Calculated properties

formula  space group  system  theory  remark  result  expt.
CrReO6  P4/mmm  -  DFT-LDA  -  DOS at E_F 0.319 states/eV per atom  -
AgMg3  P63/mmc  -  revPBE  doubtful: the k-mesh, or the interpolation on it, may be too coarse  DOS at E_F 0.270 states/eV per atom  -
NbSe6Sr2Ti  P-3m1  in the Ba2TiNbSe6 lattice  DFT-LDA  -  DOS at E_F 0.168 states/eV per atom  -
La2NiS6Zn  R-3  -  DFT (PBE)  -  DOS at E_F 0.431 states/eV per atom  -
ScNbC2  R-3m  -  DFT (PBEsol)  -  DOS at E_F 0.158 states/eV per atom; mean carrier speed at the Fermi energy 5.493 10⁵ m/s  -
AuSi4  Ccce  at 5 GPa  r²SCAN+SOC  -  DOS at E_F 0.378 states/eV per atom  -
C2W  P6222  -  DFT (PBEsol)  doubtful  DOS at E_F 0.317 states/eV per atom  -
NbS3Se3Sn2  P3m1  -1.5% biaxial strain parallel to (0001)  r²SCAN+rVV10  -  DOS at E_F 0.263 states/eV per atom  -
Bi2SbS3  P-3m1  at 2 GPa  LAK  doubtful  DOS at E_F 0.464 states/eV per atom  -
AgAu7  Pmmm  +0.75% uniaxial deformation along [001]  PW91  -  DOS at E_F 0.294 states/eV per atom  -
SnMoSe2S2  P3m1  -  PBE+D3(BJ)  -  DOS at E_F 0.256 states/eV per atom  -
Al  Fm-3m  -  DFT (PBEsol)  -  DOS at E_F 0.413 states/eV per atom; mean carrier speed at the Fermi energy 14.32 10⁵ m/s  -
zinc-blende GeSn  -  at 4.5 GPa  r2SCAN meta-GGA  -  DOS at E_F 0.003 states/eV per atom  -
CPd4  Pm-3m  -  DFT (PBE)  -  DOS at E_F 0.823 states/eV per atom  -
Cu2Ga2SSe3  P3m1  -  DFT-LDA  doubtful  DOS at E_F 0.505 states/eV per atom  -
Ti3Hg  Pm-3m  -  DFT (PBEsol)  -  DOS at E_F 1.149 states/eV per atom  -
AgAuSn2  Imm2  in the AuCuSn2 lattice  DFT (PBEsol)  -  DOS at E_F 0.282 states/eV per atom  -
Ge2Nb  I4/mmm  relaxed from the MoSi2 structure type  DFT (PBEsol)  -  DOS at E_F 0.311 states/eV per atom; mean carrier speed at the Fermi energy 7.115 10⁵ m/s  -
CoFeNi  I4mm  -  DFT (PBE)  -  DOS at E_F 1.254 states/eV per atom; mean carrier speed at the Fermi energy 2.409 10⁵ m/s; spin polarization near the Fermi level -74.26 %; max. atomic spin moment m_s 2.609 μB  -
NiPdSi2  Pmn21  -  DFT (PBE)  -  DOS at E_F 0.295 states/eV per atom  -
HfVN2  P-3m1  -  revPBE  -  DOS at E_F 0.416 states/eV per atom; mean carrier speed at the Fermi energy 3.430 10⁵ m/s; spin polarization near the Fermi level 18.50 %; max. atomic spin moment m_s 1.131 μB  -
Cd4Sc  I4/m  -3% strain along the [001] axis, no transverse cell relaxation  AM05  -  DOS at E_F 0.539 states/eV per atom  -
body-centered cubic W  -  -  LAK  -  DOS at E_F 0.330 states/eV per atom; mean carrier speed at the Fermi energy 8.843 10⁵ m/s; polycrystalline shear modulus in the Voigt-Reuss-Hill approximation 151.9 GPa; polycrystalline Young's modulus (Hill) 391.2 GPa; elastic stiffness constant C11 537.3 GPa; elastic stiffness constant C12 191.4 GPa  shear modulus 148 GPa (drawn), Young's modulus 411 GPa (bcc), C11 513 GPa (single crystal), C12 199 GPa (single crystal, 298 K)
GePt2Si  Pmn21  -1% biaxial strain parallel to (010)  PW91  -  DOS at E_F 0.229 states/eV per atom  -